Computed values

We ran DFT (LDA) on Mn substituting for Ag in AgInTe2 [I-42d] (1 in 8) (remark: doubtful: the moment doesn't fit the electron count, so bands are partly filled on this k-mesh) and found that its net spin moment of the cell is 4.221 μB and its largest spin moment on one atom is 4.450 μB.

When phosphorus at the selenium position in a sheet of HfPtS₃Se (25% P) is calculated with DFT (LDA), the net spin moment of the cell is 1 μB and the largest spin moment on one atom is 0.270 μB.

When a neutral calcium self-interstitial in CaY₂Se₄ [P2/m, No. 10] (28-atom cell) is calculated with r2SCAN+D3(BJ) (remark: doubtful), the net spin moment of the cell is 0.000 μB.

When bismuth at the nickel position (6-fold site) in Ni₂Mo₃O₈ [P6₃mc, No. 186] (1 in 4) is calculated with LDA+U, the net spin moment of the cell is 4.999 μB.